Computed values

formula; system; method; remark; result
180-degree domain wall lying in (010) in ferroelectric Pca21 ZrO₂; with the tetragonal pattern reversed and the polar layers shifted by half a cell, strained across the polar axis by 0% along a and +1.5% along b; PBEsol; not checked against measurements; change in polarization across the wall (with oxygen staying in its cation tetrahedron) 103.7 μC/cm²
(31-40) 180° domain wall in wurtzite CuI; stepped IDB* (a kink each 3½ cells), propagating through movement of those kinks, under -3% c-plane biaxial strain; r²SCAN; not checked against measurements; change in polarization across the wall 57.2 μC/cm²
(11-20) 180° domain wall in wurtzite AgI; inversion domain wall, armchair type; r²SCAN+rVV10; not checked against measurements; change in polarization across the wall 43.6 μC/cm²